Simulation summary

## a free-standing (011) film of 8 cation layers cut from polar orthorhombic (Pca21) ZrO2, polar axis c, with 2 × (O replaced by 2 F) on each face per 38 Å² cell
r²SCAN+rVV10 results
remark: not checked against measurements; it may have no barrier to the lower form; only metastable
average M–O_3c bond length on the positive polar face: 2.09 angstrom
average Bader charge of O_3c on the P+ surface: -1.30 e

## Pca2_1 Hf0.5Zr0.5O2 (011) slab in vacuum (8 cation layers), polar axis: c, cation order: alternating Hf/Zr planes, in-plane lattice: relaxed, areas: as cut, adsorbates: none, face labels: by as-cut polarization
r²SCAN+rVV10 results
remark: not checked against measurements; the film left that phase as it relaxed, and what it became depends on the search
average bond length of 3-fold coordinated O at the negative polar surface: 2.13 angstrom
average partial charge (Bader) of O with cation coordination number 3 at the negative polar surface: -1.31 e

## free-standing (0001) film of 6 cation layers cut from hexagonal (P-3m1) La2O3, indices in the a, b, c = 3.9, 3.9, 6.1 Å setting, adsorbate-free
r²SCAN+rVV10 results
remark: not checked against measurements
mean d(M–O_3c) at the surface: 2.35 angstrom
average Bader charge of 3-fold coordinated surface O: -1.37 e

## a free-standing (111) film of 5 cation layers cut from cubic (Fm-3m) HfO2, in-plane lattice relaxed, with areas as cut, bare, held to its symmetry
r²SCAN+rVV10 results
remark: not checked against measurements; keeps its phase only while its symmetry is held
mean d(M–O_3c) at the surface: 2.18 angstrom
average Bader charge of 3-fold coordinated surface O: -1.34 e
mean d(M–O_4c) at the surface: 2.16 angstrom
average Bader charge of 4-fold coordinated surface O: -1.35 e

## C2/m β-Ga2O3 as a free-standing (100) film of 6 cation layers, indices in the a, b, c = 12.2, 3.0, 5.8 Å setting, adsorbate-free
r²SCAN+rVV10 results
remark: not checked against measurements
mean d(M–O_3c) at the surface: 1.95 angstrom
average Bader charge of 3-fold coordinated surface O: -1.27 e

## a free-standing (101) film of 6 cation layers cut from rutile (P42/mnm) SnO2, with 1 × (O replaced by 2 F) on each face per 27 Å² cell
r²SCAN+rVV10 results
remark: not checked against measurements
mean d(M–O_3c) at the surface: 2.08 angstrom
average Bader charge of 3-fold coordinated surface O: -1.28 e

## a free-standing (110) film of 4 cation layers cut from rutile (P42/mnm) TiO2, 2×1 cell, with 1 × (O replaced by 2 F) on each face per 38 Å² cell
r²SCAN+rVV10 results
remark: not checked against measurements
mean d(M–O_3c) at the surface: 1.97 angstrom
average Bader charge of 3-fold coordinated surface O: -1.20 e

## unsupported (01-12) slab of corundum-type α-Al2O3 (space group R-3c) containing 10 cation layers, indices in the a, b, c = 4.8, 4.8, 13.0 Å setting, adsorbate-free
r²SCAN+rVV10 results
remark: not checked against measurements
mean d(M–O_3c) at the surface: 1.84 angstrom
average Bader charge of 3-fold coordinated surface O: -1.65 e
mean d(M–O_4c) at the surface: 1.93 angstrom
average Bader charge of 4-fold coordinated surface O: -1.68 e

## a free-standing (110) film of 8 cation layers cut from cubic (fluorite, Fm-3m) CeO2, with 1 H2O taken up on each face per 42 Å² cell
r²SCAN+rVV10 results
remark: not checked against measurements; sensitive to the arrangement of H
⟨M–O⟩ bond length of 3-coordinated O at the lower-vacuum-level termination: 2.28 angstrom
mean Bader partial charge of O with cation coordination number 3 at the lower-vacuum-level termination: -1.15 e
mean bond distance of OH attached to 1 cation on the side with the lower vacuum level: 2.12 angstrom
mean q_Bader of OH bound to 1 cation (face with lower E_vac): -0.61 e
average bond length of OH bonded to 3 cations on the surface with the lower vacuum level: 2.52 angstrom
average partial charge (Bader) on OH attached to 3 cations on the face where the vacuum level is lower: -0.68 e